{"compound": "O adatom on H-terminated Ge(111) (one H per top-layer Ge atom)", "system": "θ = 0.80 nm⁻²", "method": "r2SCAN+rVV10", "remark": "at best metastable, as a reacted form is lower in r2SCAN+rVV10; a bond of the surface opens", "shortest adsorbate–surface O–Ge distance [Å]": 1.77}
{"compound": "atomic O on the bare rutile GeO2(110) surface", "system": "θ = 0.93 nm⁻²", "method": "r2SCAN+rVV10", "shortest adsorbate–surface O–Ge distance [Å]": 1.92, "minimum O_ads–O_surf bond length [Å]": 1.48}